DFT results

According to r2SCAN+rVV10, trigonal Na2PO3 [P-31m] has a computed smallest direct band-gap energy Eg,dir of 6.09 eV.

At the r²SCAN level, orthorhombic IrLa2Si [Amm2] shows a crystal density of 8.18 g/cm3, a cohesive energy (E_coh) of 5.74 eV/atom and a density of states at the Fermi level of 0.85 per eV per atom.

At the HSE06 level, hexagonal AuCd2TlTe3 [P6_3/mmc] shows a computed bandgap of 0.00 eV.

According to PBEsol+DMFT at 600 K, rhombohedral Ti3Mn2LiO8 [R-3m] (double counting: following, kelvin: 600) has a magnetic-ion contribution to the states at the poorer edge of the DMFT gap (0 if there is no gap or a wide band sets it) of 0.0 % and a mean long-time local moment on manganese in dynamical mean-field theory of 4.8 μ_B.

Experimentally, CsI (Pm-3m) has a formation enthalpy of -337 kJ/mol (298 K). At the r2SCAN+U level, B1 CsI shows a formation energy per atom of -1.77 eV/atom.

According to r²SCAN, rhombohedral SnIrEu2 [R3m] has a net magnetization of 3.45 μB per atom.

According to r²SCAN, tetragonal NpCa2F8 [I4/mmm] has a computed bandgap of 1.71 eV.

According to r2SCAN+D4, triclinic As3S6Br [P1] has a net magnetization of 0.00 μB per atom.